First-principles data

| Compound | Case | Theory | Remark | ε_vert(+1 → 0) − E_VBM(monolayer MoS2) [eV] | Franck-Condon relaxation energy in charge state 0 after the vertical transition from +1 [eV] | ε_vert(0 → +1) − E_VBM(monolayer MoS2) [eV] | Franck-Condon relaxation energy in charge state +1 after the vertical transition from 0 [eV] | ΔQ (+1/0) [amu^½ Å] |
|---|---|---|---|---|---|---|---|---|
| Mo on Si's site near the interface of amorphous SiO2 on monolayer MoS2 | 4.2 Å into the amorphous SiO2 from interface 2, at a site bonded to 4 O | HSE06+D3(BJ) | one site in one model; this method missed its lab check | 1.64 | 1.10 | -0.03 | 0.58 | 3.8 |